Relaxed structures from a DFT study of Ge on Ga's site near the interface of amorphous HfO2 on amorphous InGa3Zn2O8

They can include metastable forms and reference structures, such as a clean host or a free molecule. Learned potentials proposed many of the starting structures, and made any amorphous part.

A periodic cell (Ga29GeHf40In10O160Zn20, charge +1), relaxed in r2SCAN:
260
Lattice="11 0 0 0 11 0 0 0 25.96" pbc="T T T"
Ga 1.003 4.934 0.083
Ge 1.106 10.339 0.393
O 4.369 0.046 0.687
O 4.588 5.63 0.715
O 0.14 8.914 0.801
O 10.639 6.183 0.87
Zn 4.866 1.907 0.988
O 3.715 8.374 0.976
In 9.743 2.377 1.101
O 7.64 9.91 1.259
Zn 7.261 0.82 1.677
O 1.948 5.476 1.688
O 7.236 5.815 1.73
Zn 7.018 7.903 1.801
Zn 5.747 4.535 2.042
In 9.567 9.74 2.002
O 1.449 10.739 2.048
Ga 4.436 9.77 2.073
O 6.309 2.623 2.158
O 3.365 2.131 2.335
O 0.585 2.87 2.346
Ga 0.617 6.681 2.362
In 3.598 6.806 2.447
O 9.327 0.822 2.538
O 8.942 7.71 2.5
O 9.005 3.736 2.605
Zn 2.824 3.964 2.647
Ga 1.694 1.454 2.658
Ga 8.825 5.617 2.724
O 5.848 0.035 3.01
O 1.721 7.95 2.954
O 5.332 8.073 2.965
O 4.363 4.97 3.424
O 10.616 5.717 3.547
Zn 7.618 2.839 3.647
O 3.454 10.144 3.608
Ga 0.181 3.976 3.843
Ga 1.607 9.645 3.78
Zn 4.282 0.976 3.854
O 10.384 9.635 3.992
O 1.237 0.731 4.308
O 1.94 4.203 4.46
O 8.239 6.015 4.47
Ga 6.799 10.626 4.507
In 10.114 0.758 4.596
In 9.096 7.949 4.622
Ga 5.524 7.888 4.782
O 7.173 8.885 4.836
O 3.353 6.865 4.864
O 8.053 0.951 4.991
O 10.283 2.922 5.049
O 6.643 3.508 5.127
Ga 3.47 5.039 5.167
O 3.71 1.972 5.328
Ga 7.18 5.143 5.639
O 1.614 9.221 5.604
O 5.842 6.383 5.746
O 5.855 0.226 5.975
In 1.972 1.278 6.192
Zn 5.079 2.92 6.219
Ga 2.77 7.965 6.183
O 4.588 8.64 6.367
O 9.785 7.905 6.545
O 10.851 0.319 6.642
Ga 7.444 1.093 6.801
Ga 10.434 3.409 6.819
Zn 0.086 9.306 6.787
O 4.051 4.518 6.857
Ga 4.76 10.335 7.13
O 7.913 5.176 7.347
O 10.522 5.161 7.287
O 1.069 2.73 7.353
O 3.046 10.941 7.439
Zn 5.661 7.184 7.459
O 6.311 2.307 7.601
O 9.094 2.315 7.586
Ga 9.112 6.602 7.671
O 2.034 7.415 7.766
O 8.315 10.746 7.802
Ga 9.913 0.633 8.249
O 7.413 7.634 8.228
Zn 0.913 5.865 8.316
O 5.795 10.387 8.622
In 7.69 3.578 8.718
O 0.42 9.786 8.72
Ga 4.185 4.634 8.812
O 4.54 6.615 8.911
Ga 7.453 9.398 8.871
Ga 2.217 10.294 8.969
Zn 1.744 2.668 9.075
O 3.756 2.831 9.149
Zn 5.456 1.505 9.194
O 10.204 6.875 9.249
Ga 2.855 7.354 9.501
O 5.993 4.584 9.623
O 2.36 5.426 9.621
O 3.486 9.137 9.616
O 1.944 0.766 9.984
O 9.909 0.997 10.07
O 7.173 2.009 10.094
Ga 10.718 8.669 10.056
O 8.942 9.31 10.141
In 6.314 6.606 10.221
O 8.861 4.135 10.469
O 6.426 8.799 10.49
O 1.346 7.815 10.63
Ga 9.549 5.848 10.712
Ga 4.881 9.862 10.708
O 4.84 0.684 10.799
O 1.114 3.117 10.802
Ga 8.301 0.9 11.032
Zn 0.498 0.438 11.176
In 3.315 1.972 11.227
O 8.137 6.835 11.2
Ga 1.834 4.777 11.448
Zn 7.19 3.441 11.553
O 3.537 4 11.692
O 10.974 5.305 11.703
Ga 7.948 8.779 11.701
O 5.032 6.685 11.865
O 0.075 9.592 11.864
In 10.244 3.123 12.032
O 7.686 10.648 12.22
O 4.539 9.369 12.421
O 8.311 2.081 12.514
Ga 4.71 5.059 12.528
Ga 1.129 8.027 12.511
O 10.935 1.276 12.836
O 2.104 6.301 12.834
O 2.768 0.904 12.918
O 6.233 4.149 12.965
Zn 5.687 8.03 13.201
O 1.268 3.701 13.351
O 10.575 7.391 13.396
O 7.586 8.215 13.393
Zn 10.324 10.383 13.466
Zn 3.444 10.204 13.639
O 9.685 4.19 13.805
Hf 0.237 5.505 13.876
Hf 7.385 0.8 14.082
Hf 1.534 1.91 14.111
O 2.095 8.612 14.058
O 4.28 5.231 14.371
Zn 8.903 7.407 14.538
O 5.697 2.023 14.68
Hf 3.161 6.913 14.71
O 8.886 10.662 14.742
Hf 5.731 4.013 15.026
O 4.9 7.927 14.967
O 0.504 10.798 15.031
O 6.08 10.613 15.238
O 8.435 2.133 15.331
O 1.649 5.658 15.372
O 3.01 2.435 15.485
O 3.26 10.58 15.523
O 7.32 5.069 15.569
O 10.053 5.951 15.605
O 0.38 2.187 15.772
Hf 9.112 4.08 15.798
Hf 9.913 0.849 16.093
Hf 4.568 0.987 16.093
Hf 1.537 9.47 16.142
O 7.912 7.843 16.153
Hf 6.148 8.87 16.388
O 2.677 7.683 16.593
O 10.964 8.116 16.669
O 5.384 3.976 17.002
O 10.942 4.132 17.041
Hf 1.812 3.004 17.143
Hf 0.668 6.222 17.067
O 10.112 10.394 17.488
O 5.943 1.253 17.563
O 5.455 7.224 17.553
O 8.417 4.282 17.704
Hf 9.115 8.504 17.702
Hf 6.843 5.666 17.759
O 7.474 9.722 17.831
O 9.498 1.841 17.87
O 3.476 1.878 17.872
O 4.909 9.766 17.862
O 2.093 10.116 17.889
O 2.171 4.833 18.012
Hf 3.677 8.106 18.408
O 1.021 1.835 18.594
O 8.239 6.862 18.655
Hf 5.27 2.884 18.767
Hf 10.035 3.662 18.874
O 10.749 5.777 18.893
O 1.643 7.527 18.951
Hf 6.371 10.966 19.126
Hf 10.035 0.425 19.237
Hf 2.664 0.517 19.301
O 6.034 4.825 19.369
O 10.138 8.446 19.489
O 3.814 6.492 19.664
O 6.905 2.141 19.763
Hf 1.776 5.641 19.905
O 4.628 0.955 19.959
O 8.298 10.821 20.044
O 3.24 9.452 20.053
O 8.837 4.548 20.23
O 0.742 10.819 20.187
O 0.701 3.942 20.334
O 4.161 3.461 20.388
Hf 9.458 6.513 20.415
Hf 0.967 8.786 20.444
O 9.812 2.098 20.453
O 6.07 9.712 20.807
O 2.377 1.614 21.108
Hf 4.749 5.331 21.129
Hf 7.656 3.236 21.268
O 0.412 6.843 21.256
O 8.002 7.651 21.26
Hf 0.561 2.292 21.452
O 2.655 5.604 21.737
Hf 7.962 9.615 21.692
Hf 4.358 9.046 21.841
O 10.116 9.458 21.818
Hf 4.236 2.02 21.947
O 6.648 4.892 21.925
O 5.269 7.168 22.001
O 2.312 8.473 22.101
O 9.141 5.699 22.437
O 6.254 2.153 22.482
O 4.276 10.973 22.497
O 4.262 3.965 22.86
Hf 7.222 6.64 22.906
O 8.739 2.845 22.956
Hf 1.674 6.813 23.038
O 0.439 0.906 23.112
O 0.488 3.44 23.12
O 8.475 10.879 23.305
O 7.102 8.684 23.384
Hf 10.426 10.235 23.543
Hf 9.669 4.445 23.889
O 0.386 8.349 23.916
O 3.141 1.708 23.984
O 4.342 8.95 24.02
Hf 7.186 2.187 24.367
O 0.338 5.829 24.415
O 5.825 5.927 24.432
O 3.104 6.342 24.423
Hf 1.24 2.186 24.549
Hf 4.043 10.905 24.544
O 6.093 0.343 24.672
O 8.591 6.55 24.702
Hf 4.21 4.454 24.753
O 2.134 10.271 25.008
O 8.075 3.951 25.073
O 9.346 9.345 25.126
Hf 7.392 9.838 25.057
Hf 10.244 7.503 25.298
O 5.471 2.972 25.369
O 2.37 3.779 25.444
Hf 4.609 7.459 25.355
O 10.777 3.5 25.611
Zn 7.234 5.537 25.793
O 0.254 0.869 25.909
O 8.22 1.329 25.931
O 6.396 8.213 25.904

A periodic cell (Ga29GeHf40In10O160Zn20, net moment 1 μB), relaxed in r2SCAN:
260
Lattice="11 0 0 0 11 0 0 0 25.96" pbc="T T T"
O 6.331 8.329 0.046
O 0.669 1.286 0.279
Ge 1.954 9.318 0.567
O 4.603 5.623 0.682
O 4.505 10.89 0.724
Ga 0.911 4.556 0.813
O 0.652 8.158 0.776
O 3.452 8.362 0.947
Zn 4.551 1.908 1.014
In 9.64 2.363 1.017
O 10.395 5.856 1
O 7.75 10.001 1.32
Zn 6.917 0.761 1.542
O 7.235 5.734 1.706
Zn 7.106 7.82 1.783
O 1.79 5.864 1.94
O 1.662 10.376 1.924
In 9.734 9.734 2.011
Ga 1.275 1.3 2.077
Zn 5.822 4.42 2.054
Ga 4.613 9.672 2.146
O 3.068 1.892 2.218
O 6.087 2.469 2.194
O 0.653 3.27 2.253
O 8.998 7.702 2.349
O 10.207 0.8 2.377
In 3.672 6.475 2.377
Ga 0.333 6.97 2.373
O 8.777 3.541 2.542
Ga 8.885 5.421 2.63
O 5.286 7.923 2.789
O 5.95 10.818 3.093
O 0.303 8.556 3.383
O 4.431 4.799 3.48
Zn 3.234 3.174 3.575
O 10.56 5.753 3.615
Zn 7.415 2.746 3.687
O 3.584 9.831 3.729
Ga 1.686 9.793 3.804
Ga 0.472 4.178 3.904
O 1.205 0.656 4.111
O 9.059 9.992 4.115
Zn 4.508 0.552 4.212
O 8.105 5.962 4.311
Ga 7.211 10.406 4.436
In 10.074 0.91 4.536
In 9.022 7.861 4.523
O 2.114 4.316 4.726
O 3.269 7.041 4.682
Ga 5.28 7.91 4.693
O 7.986 1.205 4.891
O 6.964 8.636 4.91
O 10.492 3.006 4.975
O 6.454 3.545 5.119
O 3.684 1.944 5.178
Ga 3.703 5.278 5.265
Ga 7.064 5.175 5.546
O 5.561 6.291 5.645
O 1.608 9.391 5.665
O 5.907 0.111 5.83
In 1.885 1.18 6.082
Ga 2.696 8.045 6.167
Zn 4.958 2.933 6.275
O 9.774 7.877 6.447
O 4.508 8.612 6.413
O 10.792 0.342 6.558
Ga 7.381 1.13 6.686
Ga 10.493 3.427 6.767
Zn 10.972 9.335 6.75
O 4.014 4.524 6.948
Ga 4.811 10.32 7.094
O 1.072 2.641 7.34
O 7.829 5.24 7.251
O 10.495 5.154 7.311
O 3.123 0.043 7.411
Zn 5.679 7.186 7.388
O 9.086 2.39 7.506
O 6.261 2.291 7.564
Ga 9.101 6.611 7.615
O 2.045 7.364 7.723
O 8.294 10.798 7.705
Ga 9.864 0.728 8.174
O 7.401 7.665 8.188
Zn 0.912 5.856 8.315
In 7.679 3.616 8.646
O 5.82 10.418 8.591
O 0.467 9.788 8.658
Ga 7.467 9.437 8.824
Ga 4.195 4.653 8.871
O 4.571 6.636 8.904
Ga 2.252 10.338 8.908
Zn 1.778 2.649 9.052
Zn 5.469 1.486 9.189
O 3.784 2.835 9.187
O 10.208 6.909 9.206
Ga 2.87 7.374 9.465
O 2.378 5.447 9.632
O 3.502 9.16 9.577
O 6.024 4.597 9.662
O 1.978 0.763 9.993
O 9.906 1.026 10.016
O 7.19 2.037 10.043
Ga 10.742 8.696 10.007
O 8.957 9.35 10.09
In 6.334 6.647 10.2
O 8.869 4.165 10.425
O 6.44 8.835 10.475
O 1.361 7.835 10.611
Ga 9.568 5.872 10.669
Ga 4.877 9.861 10.716
O 4.877 0.681 10.819
O 1.125 3.134 10.781
Ga 8.303 0.933 11.002
Zn 0.481 0.455 11.125
In 3.344 1.978 11.23
O 8.168 6.875 11.172
Ga 1.847 4.788 11.445
Zn 7.186 3.483 11.497
O 3.557 4.019 11.697
O 10.979 5.331 11.697
Ga 7.973 8.811 11.669
O 0.084 9.609 11.847
O 5.09 6.693 11.883
In 10.246 3.148 12.004
O 7.717 10.677 12.207
O 4.524 9.355 12.425
O 8.32 2.114 12.485
Ga 4.743 5.068 12.531
Ga 1.149 8.049 12.497
O 10.973 1.297 12.815
O 2.118 6.329 12.836
O 2.818 0.939 12.952
O 6.25 4.127 12.974
Zn 5.719 8.051 13.214
O 1.303 3.738 13.34
O 10.605 7.422 13.419
O 7.617 8.251 13.37
Zn 10.367 10.412 13.458
Zn 3.463 10.222 13.657
O 9.719 4.193 13.812
Hf 0.252 5.529 13.875
Hf 7.413 0.812 14.076
Hf 1.55 1.95 14.095
O 2.114 8.627 14.069
O 4.304 5.243 14.38
Zn 8.936 7.475 14.534
O 5.722 2.022 14.696
Hf 3.184 6.927 14.712
O 8.919 10.68 14.729
Hf 5.75 4.016 15.032
O 4.927 7.942 14.984
O 0.527 10.79 15.052
O 8.463 2.138 15.332
O 6.127 10.619 15.276
O 1.666 5.674 15.374
O 3.022 2.435 15.504
O 7.332 5.071 15.589
O 10.075 5.957 15.619
O 3.31 10.572 15.555
O 0.393 2.191 15.76
Hf 9.136 4.091 15.802
Hf 9.935 0.846 16.104
Hf 4.602 0.996 16.114
O 7.954 7.901 16.151
Hf 1.565 9.465 16.157
Hf 6.167 8.869 16.43
O 2.704 7.677 16.609
O 10.997 8.11 16.71
O 5.414 3.925 17.02
O 10.958 4.119 17.056
Hf 0.688 6.209 17.082
Hf 1.825 2.987 17.153
O 10.118 10.381 17.499
O 5.946 1.201 17.622
O 5.48 7.181 17.555
O 8.437 4.259 17.712
Hf 9.136 8.492 17.74
Hf 6.849 5.62 17.793
O 9.508 1.821 17.889
O 3.492 1.875 17.902
O 4.945 9.706 17.944
O 7.494 9.699 17.914
O 2.129 10.109 17.904
O 2.185 4.818 18.024
Hf 3.69 8.072 18.434
O 1.032 1.787 18.573
O 8.248 6.837 18.667
Hf 5.28 2.843 18.802
Hf 10.053 3.631 18.894
O 10.758 5.754 18.913
O 1.656 7.507 18.989
Hf 6.4 10.934 19.223
Hf 10.06 0.404 19.256
Hf 2.663 0.502 19.325
O 6.055 4.776 19.405
O 10.137 8.441 19.544
O 3.834 6.459 19.685
O 6.912 2.093 19.81
Hf 1.772 5.609 19.927
O 4.621 0.932 20.004
O 3.253 9.428 20.087
O 8.352 10.796 20.134
O 8.839 4.514 20.237
O 0.76 10.792 20.205
O 0.716 3.887 20.344
O 4.179 3.441 20.433
Hf 9.462 6.488 20.433
O 9.835 2.07 20.473
Hf 0.976 8.762 20.509
O 6.128 9.744 20.951
O 2.355 1.606 21.153
Hf 4.732 5.321 21.178
Hf 7.64 3.243 21.294
O 0.406 6.796 21.273
O 8.04 7.674 21.293
Hf 0.538 2.265 21.538
O 2.656 5.57 21.748
Hf 8.086 9.61 21.81
Hf 4.355 9.036 21.861
O 10.24 9.444 21.947
Hf 4.208 2.018 21.986
O 6.62 4.872 21.969
O 5.29 7.175 22.026
O 2.303 8.427 22.134
O 9.095 5.668 22.428
O 6.218 2.13 22.512
O 4.208 10.965 22.538
O 4.214 3.95 22.92
Hf 7.268 6.633 22.919
O 8.695 2.804 22.965
O 0.449 3.455 23.131
Hf 1.632 6.743 23.083
O 0.484 0.898 23.275
O 7.242 8.649 23.51
O 8.651 10.765 23.494
Hf 10.628 10.142 23.737
Hf 9.686 4.413 23.914
O 0.44 8.267 24.005
O 4.354 8.927 24.027
O 3.198 1.727 24.113
O 0.226 5.82 24.312
Hf 7.115 2.187 24.387
O 5.838 5.929 24.445
O 3.135 6.337 24.413
Hf 4.067 10.891 24.567
O 6.132 0.275 24.66
Hf 1.282 2.26 24.665
O 8.556 6.501 24.726
Hf 4.106 4.422 24.824
O 8.056 3.873 25.109
O 2.116 10.195 25.057
Hf 7.558 9.884 25.16
Hf 4.696 7.414 25.28
O 5.413 2.949 25.433
Hf 10.293 7.285 25.366
O 9.588 9.325 25.467
O 10.694 3.543 25.598
O 2.32 3.859 25.651
Zn 7.237 5.459 25.791
O 8.161 1.246 25.932

A periodic cell (Ga29GeHf40In10O160Zn20, charge +1), relaxed in HSE06:
260
Lattice="11 0 0 0 11 0 0 0 25.96" pbc="T T T"
O 8.163 1.287 0.004
O 6.308 8.331 0.067
O 0.694 1.321 0.334
Ge 1.94 9.328 0.575
O 4.596 5.629 0.694
O 4.492 10.901 0.733
Ga 0.914 4.565 0.829
O 0.643 8.172 0.774
O 3.436 8.37 0.947
Zn 4.54 1.917 1.004
In 9.65 2.36 1.03
O 10.403 5.873 0.997
O 7.76 10.001 1.309
Zn 6.892 0.75 1.507
O 7.241 5.716 1.715
Zn 7.096 7.797 1.779
O 1.642 10.382 1.93
Zn 5.796 4.426 2.041
O 1.773 5.892 1.964
Ga 1.281 1.295 2.118
Ga 4.602 9.643 2.125
In 9.7 9.743 2.054
O 6.073 2.478 2.205
O 0.739 3.275 2.296
O 10.202 0.803 2.404
O 3.134 1.805 2.353
In 3.656 6.48 2.362
Ga 0.294 6.983 2.369
O 8.975 7.711 2.389
O 8.803 3.536 2.563
Ga 8.868 5.415 2.666
O 5.256 7.91 2.79
O 5.905 10.838 3.067
O 0.266 8.581 3.36
O 4.4 4.822 3.481
Zn 3.177 3.234 3.594
O 10.544 5.745 3.605
Zn 7.404 2.758 3.689
O 3.551 9.828 3.693
Ga 1.662 9.782 3.797
Zn 4.31 0.683 3.907
Ga 0.463 4.193 3.924
O 1.186 0.644 4.136
O 9 10.021 4.131
O 8.099 5.974 4.34
Ga 7.133 10.452 4.433
In 10.053 0.915 4.55
In 8.938 7.899 4.54
O 3.28 7.058 4.698
Ga 5.245 7.914 4.689
O 2.095 4.37 4.756
O 7.988 1.238 4.9
O 6.912 8.668 4.879
O 10.521 2.995 4.994
O 6.433 3.579 5.104
O 3.653 1.938 5.185
Ga 3.707 5.3 5.274
Ga 7.051 5.189 5.569
O 1.581 9.368 5.647
O 5.559 6.314 5.657
O 5.925 0.146 5.826
In 1.874 1.18 6.086
Ga 2.696 8.066 6.168
Zn 4.96 2.913 6.253
O 9.749 7.883 6.43
O 4.497 8.64 6.4
O 10.779 0.342 6.56
Ga 7.362 1.125 6.685
Ga 10.506 3.433 6.779
Zn 10.963 9.331 6.756
O 4.03 4.524 6.932
Ga 4.807 10.356 7.046
O 7.85 5.237 7.254
O 10.513 5.16 7.3
O 3.102 0.029 7.385
O 1.065 2.612 7.352
Zn 5.664 7.227 7.393
O 9.098 2.418 7.521
O 6.276 2.31 7.559
Ga 9.103 6.616 7.608
O 2.061 7.362 7.71
O 8.289 10.819 7.703
Ga 9.845 0.756 8.16
O 7.401 7.683 8.152
Zn 0.906 5.881 8.32
O 5.814 10.423 8.546
In 7.675 3.625 8.658
O 0.492 9.766 8.651
Ga 7.458 9.441 8.803
Ga 4.203 4.663 8.852
O 4.566 6.652 8.902
Ga 2.26 10.343 8.907
Zn 1.798 2.654 9.057
Zn 5.49 1.493 9.187
O 3.791 2.851 9.184
O 10.198 6.905 9.197
Ga 2.866 7.378 9.457
O 6.021 4.628 9.611
O 2.384 5.449 9.618
O 3.493 9.163 9.582
O 1.985 0.77 9.982
O 9.908 1.005 9.992
Ga 10.744 8.702 10.003
O 7.195 2.055 10.054
O 8.954 9.344 10.062
In 6.317 6.65 10.205
O 8.86 4.175 10.416
O 6.433 8.843 10.441
O 1.355 7.82 10.598
Ga 9.56 5.871 10.669
Ga 4.872 9.858 10.713
O 4.86 0.674 10.786
O 1.111 3.148 10.771
Ga 8.32 0.953 10.996
Zn 0.484 0.457 11.109
O 8.157 6.884 11.127
In 3.357 1.978 11.224
Ga 1.846 4.79 11.435
Zn 7.243 3.493 11.538
Ga 7.965 8.829 11.636
O 3.546 4.009 11.695
O 10.971 5.33 11.692
O 0.087 9.597 11.82
O 5.099 6.67 11.885
In 10.287 3.152 12.04
O 7.719 10.695 12.183
O 4.543 9.355 12.417
O 8.377 2.117 12.477
Ga 4.736 5.05 12.536
Ga 1.15 8.032 12.486
O 0.011 1.288 12.806
O 2.114 6.314 12.821
O 2.843 0.948 12.939
O 6.23 4.1 12.976
Zn 5.731 8.045 13.209
O 1.288 3.726 13.34
O 7.63 8.255 13.325
O 10.611 7.417 13.411
Zn 10.404 10.416 13.452
Zn 3.467 10.215 13.645
O 9.719 4.202 13.81
Hf 0.259 5.529 13.875
O 2.124 8.615 14.046
Hf 7.431 0.799 14.085
Hf 1.579 1.942 14.102
O 4.305 5.238 14.376
Zn 8.94 7.498 14.514
O 5.747 2.014 14.716
Hf 3.194 6.928 14.708
O 8.941 10.679 14.716
Hf 5.739 4.005 15.046
O 4.941 7.931 14.976
O 0.539 10.772 15.053
O 8.494 2.125 15.328
O 6.147 10.613 15.278
O 1.672 5.687 15.367
O 3.049 2.437 15.501
O 3.316 10.574 15.543
O 7.325 5.05 15.597
O 10.086 5.944 15.617
O 0.433 2.162 15.768
Hf 9.135 4.089 15.801
Hf 9.955 0.833 16.105
Hf 4.616 0.981 16.119
O 7.974 7.914 16.136
Hf 1.583 9.452 16.162
Hf 6.177 8.853 16.435
O 2.728 7.683 16.599
O 0.012 8.096 16.716
O 5.421 3.919 17.034
O 10.961 4.098 17.049
Hf 0.683 6.185 17.077
Hf 1.839 2.972 17.155
O 10.111 10.369 17.502
O 5.951 1.188 17.633
O 5.498 7.167 17.555
O 8.449 4.247 17.71
Hf 9.144 8.48 17.738
Hf 6.852 5.592 17.806
O 9.53 1.808 17.891
O 3.501 1.86 17.896
O 4.952 9.689 17.938
O 7.492 9.673 17.92
O 2.139 10.102 17.902
O 2.177 4.809 18.017
Hf 3.701 8.055 18.434
O 1.052 1.781 18.581
O 8.258 6.821 18.662
Hf 5.284 2.824 18.811
Hf 10.065 3.617 18.895
O 10.769 5.734 18.917
O 1.67 7.491 18.985
Hf 6.399 10.913 19.22
Hf 10.063 0.393 19.26
Hf 2.66 0.494 19.325
O 6.068 4.747 19.42
O 10.144 8.418 19.544
O 3.839 6.433 19.675
O 6.906 2.078 19.831
Hf 1.775 5.596 19.922
O 4.616 0.924 20.006
O 3.265 9.408 20.082
O 8.352 10.779 20.128
O 8.85 4.495 20.238
O 0.767 10.769 20.194
O 4.182 3.431 20.437
O 0.721 3.876 20.355
Hf 9.463 6.476 20.425
O 9.86 2.052 20.473
Hf 0.982 8.745 20.495
O 6.129 9.735 20.952
O 2.353 1.589 21.169
Hf 4.725 5.313 21.179
Hf 7.626 3.252 21.297
O 0.412 6.788 21.268
O 8.047 7.662 21.301
Hf 0.544 2.265 21.551
O 2.658 5.57 21.746
Hf 8.081 9.6 21.803
Hf 4.356 9.032 21.859
O 10.229 9.445 21.942
Hf 4.213 2.006 21.979
O 6.606 4.872 21.979
O 5.283 7.169 22.027
O 2.305 8.42 22.124
O 9.083 5.651 22.429
O 6.214 2.138 22.534
O 4.218 10.962 22.549
O 4.198 3.934 22.923
Hf 7.263 6.627 22.914
O 8.687 2.804 22.965
Hf 1.632 6.744 23.071
O 0.45 3.442 23.157
O 0.473 0.898 23.309
O 7.224 8.641 23.507
O 8.636 10.752 23.496
Hf 10.614 10.135 23.724
Hf 9.689 4.409 23.91
O 0.452 8.272 24.002
O 4.345 8.925 24.029
O 3.195 1.721 24.144
O 0.224 5.821 24.298
Hf 7.12 2.194 24.392
O 3.131 6.329 24.42
O 5.83 5.927 24.457
Hf 4.07 10.887 24.57
O 6.142 0.279 24.699
Hf 1.284 2.257 24.687
O 8.559 6.515 24.723
Hf 4.101 4.424 24.813
O 8.055 3.882 25.095
Hf 7.557 9.858 25.146
O 2.124 10.207 25.078
Hf 4.686 7.41 25.27
Hf 10.304 7.288 25.353
O 9.582 9.313 25.449
O 5.404 2.962 25.453
O 10.694 3.55 25.63
O 2.329 3.854 25.685
Zn 7.256 5.468 25.788
